With DFT (r2SCAN), we obtain for a substitutional La impurity at the Y site (LaY) in hexagonal Al1 Cu1 Mg3 Y3 Zn1 (P-6) (1 of 9 replaced) an average DOS within approximately ±0.4 eV of the Fermi level of 0.711 states/eV per atom.